First-principles data

r2SCAN meta-GGA run on monoclinic ordered Sc0.125Al0.875N [Cm], lithium replacing aluminum, ordered compound, not a random alloy, Wyckoff site 2a, 4 × N at d_avg = 1.91 Å (remark: this charge state isn't settled) finished: nearest-neighbor Li-N distance (charge state +3) = 1.88 angstrom, Δr(Li) from the lattice site, q = +3 = 0.79 angstrom, nearest-neighbor Li-N distance (charge state +2) = 1.92 angstrom, Δr(Li) from the lattice site, q = +2 = 0.67 angstrom, nearest-neighbor Li-N distance (charge state -1) = 2.01 angstrom, Δr(Li) from the lattice site, q = -1 = 0.14 angstrom
HSE06 hybrid DFT run on h-boron nitride, lithium replacing boron finished: nearest-neighbor Li-N distance (charge state +1) = 1.95 angstrom, Δr(Li) from the lattice site, q = +1 = 1.28 angstrom